Computed values

With r2SCAN, we obtain for AuCa2Ge3 (#69) a mean Bader atomic volume of calcium of 14.6 Å³, a mean Bader atomic volume of gold of 29.8 Å³ and a mean Bader atomic volume of germanium of 25.6 Å³.
Calculations on PdCu5Zn2 (Pbam) with r2SCAN yield a mean Bader atomic volume of palladium of 16.1 Å³, a mean Bader atomic volume of copper of 12.0 Å³ and a mean Bader atomic volume of zinc of 11.5 Å³.
Calculations on Ag2PtMg8 (#12) with r2SCAN yield a mean Bader atomic volume of magnesium of 7.8 Å³, a mean Bader atomic volume of platinum of 55.7 Å³ and a mean Bader atomic volume of silver of 48.4 Å³.
With r2SCAN, we obtain for HfZrBiP (P-3m1) a mean Bader atomic volume of hafnium of 14.8 Å³, a mean Bader atomic volume of zirconium of 15.0 Å³, a mean Bader atomic volume of bismuth of 32.8 Å³ and a mean Bader atomic volume of phosphorus of 23.9 Å³.
With r2SCAN+U, we obtain for NaTlPuBr6 (P-31c) a mean Bader atomic volume of sodium of 9.8 Å³, a mean Bader atomic volume of thallium of 34.3 Å³, a mean Bader atomic volume of plutonium of 19.3 Å³ and a mean Bader atomic volume of bromine of 43.2 Å³.
Calculations on PdRhTa6 (#200) with r2SCAN yield a mean Bader atomic volume of tantalum of 16.0 Å³, a mean Bader atomic volume of rhodium of 20.6 Å³ and a mean Bader atomic volume of palladium of 19.9 Å³.
Calculations on AmK5O6 (#12) with r2SCAN yield a mean Bader atomic volume of potassium of 19.9 Å³, a mean Bader atomic volume of americium of 13.2 Å³ and a mean Bader atomic volume of oxygen of 16.8 Å³.
With r2SCAN+rVV10, we obtain for ThY3Na3Te8 (#166) a mean Bader atomic volume of sodium of 10.1 Å³, a mean Bader atomic volume of yttrium of 16.4 Å³, a mean Bader atomic volume of thorium of 23.7 Å³ and a mean Bader atomic volume of tellurium of 49.3 Å³.
With r2SCAN, we obtain for ordered Hf0.5Zr0.5RhCuIn (#115) a mean Bader atomic volume of hafnium of 13.6 Å³, a mean Bader atomic volume of zirconium of 13.7 Å³, a mean Bader atomic volume of rhodium of 20.7 Å³, a mean Bader atomic volume of copper of 14.8 Å³ and a mean Bader atomic volume of indium of 17.3 Å³.
Calculations on PdRuY2C (#123) with r2SCAN yield a mean Bader atomic volume of yttrium of 15.0 Å³, a mean Bader atomic volume of ruthenium of 22.3 Å³, a mean Bader atomic volume of palladium of 28.8 Å³ and a mean Bader atomic volume of carbon of 12.4 Å³.
With r2SCAN, we obtain for VNiPt2 (I4/mmm) a mean Bader atomic volume of vanadium of 9.0 Å³, a mean Bader atomic volume of nickel of 10.7 Å³ and a mean Bader atomic volume of platinum of 17.1 Å³.
With r2SCAN, we obtain for AlZnBaF7 (#14) a mean Bader atomic volume of barium of 22.9 Å³, a mean Bader atomic volume of zinc of 8.7 Å³, a mean Bader atomic volume of aluminum of 3.0 Å³ and a mean Bader atomic volume of fluorine of 13.1 Å³.
Calculations on Hg6Cs2S7 (#102) with r2SCAN+rVV10 yield a mean Bader atomic volume of cesium of 35.3 Å³, a mean Bader atomic volume of mercury of 25.2 Å³ and a mean Bader atomic volume of sulfur of 26.8 Å³.
Calculations on Al6Ga2Ni (#71) with r2SCAN yield a mean Bader atomic volume of nickel of 31.7 Å³, a mean Bader atomic volume of gallium of 30.6 Å³ and a mean Bader atomic volume of aluminum of 10.2 Å³.
Calculations on La3Ge2S8I (C2/c) with r2SCAN+rVV10 yield a mean Bader atomic volume of lanthanum of 21.0 Å³, a mean Bader atomic volume of germanium of 11.9 Å³, a mean Bader atomic volume of sulfur of 27.3 Å³ and a mean Bader atomic volume of iodine of 45.9 Å³.
Calculations on TaHfCa2P4 (#10) with r2SCAN yield a mean Bader atomic volume of calcium of 13.0 Å³, a mean Bader atomic volume of hafnium of 13.3 Å³, a mean Bader atomic volume of tantalum of 14.2 Å³ and a mean Bader atomic volume of phosphorus of 26.7 Å³.